Computed values

Calculations on Zr occupying the Si lattice site at a (4,4)-type quadruple Shockley fault lying in the (0001) plane of SiC [P63mc] (4H, Zhdanov notation read toward the Si face, charge state 0, relative to the same defect on the bulk cubic site) with r2SCAN (VASP) (remark: not checked against measurements) yield a segregation energy E_seg (negative if favourable) in locally hexagonal stacking, 0.9 Å from the fault centre on the anion-face side of 0.246 eV, a relative energy of the site with local cubic stacking 1.6 Å from the fault midplane on the cation-face side of 0.011 eV, a relative energy of the site in a cubic-stacked layer 3.5 Å from the fault centre towards the anion-terminated face of 0.216 eV, a relative energy of the site with local cubic stacking 4.1 Å from the fault midplane on the cation-face side of 0.232 eV and an E_seg (hexagonal stacking, 14.2 Å from the fault midplane toward the cation face) of 0.252 eV. With PBEsol on rescaled r2SCAN geometries (VASP), we obtain for Ti on Ga's site at the extrinsic stacking fault on (111) in GaAs [F-43m] (charge +1, relative to its site in the bulk on the polar fault's lower-energy side) (remark: not checked against measurements; uncertain by about 0.005 eV from the potential step across the fault) a relative energy of the site in a cubic-stacked layer 1.2 Å from the fault centre towards the anion-terminated face of -0.061 eV, an E_seg (hexagonal stacking, 2.0 Å from the fault midplane toward the cation face) of -0.073 eV and a segregation energy E_seg (negative if favourable) in locally hexagonal stacking, 4.5 Å from the fault centre on the anion-face side of -0.081 eV.